We ran DFT-r2SCAN on GaAlO3 [R32] and found that its wavenumber of the most intense infrared band is 534 cm⁻¹, its infrared intensity IIR of the strongest IR-active phonon is 1427 km/mol, its sum of IR intensities is 3887 km/mol and its highest infrared-active longitudinal optical mode frequency is 812 cm⁻¹.